Computed values

triclinic Ca2N2Se [P-1]; DFT (r2SCAN); elastic constant C44 36.2 GPa; elastic constant C55 31.8 GPa; elastic constant C66 50.8 GPa; elastic constant C14 11.3 GPa; elastic constant C15 0.5 GPa; elastic constant C16 -3.0 GPa